Simulation summary

[HISS] hexagonal As1 Fe1 Mn1(10-10) (P-62m), 21.4 Å film (remark: doubtful: it includes the strain energy of another functional's geometry): surface formation energy = 0.42 J/m^2
[SevenNet-0 (machine-learned potential)] rhombohedral Ca4 Hf1 N8 Nb3 (R-3m), neutral missing Ca atom (V_{Ca}) (site 1 of 2), 32-atom cell, from the pure elements: formation enthalpy = 2.09 eV